Compound, Symmetry, Functional, Remark, Formation energy per atom [eV atom⁻¹]
CoNi5, P4/mmm, DFT (r2SCAN), -, -0.01
monoclinic Pb2Zn3CdO6, C2, r²SCAN+D3(BJ), doubtful: it includes the strain energy of another functional's geometry, -1.34
RaPbTeO6, P312, r²SCAN+rVV10, -, -1.67
hexagonal TiPt6Si4, P-6m2, r²SCAN+SOC, -, -0.69
monoclinic Sr2CdIn3, Cm, r²SCAN+SOC, -, -0.58
delafossite CuAlO2, R-3m, rVV10, -, -2.26
rhombohedral RbK4AuBi2, R-3m, MACE-MPA-0+D3(BJ) (machine-learned potential), -, -0.41
rhombohedral MgSnSe2, R-3m, BEEF-vdW, -, -0.80
cubic TiRu3C, Pm-3m, LAK, -, -0.28
tetragonal Mo4WRu3, P4/mmm, AM05, -, 0.24
orthorhombic Ta2NbWCu2, Cmmm, DFT (PBEsol), -, 0.09
cubic Hf4CO3, Pm-3m, SevenNet-l3i5 (machine-learned potential), -, -1.92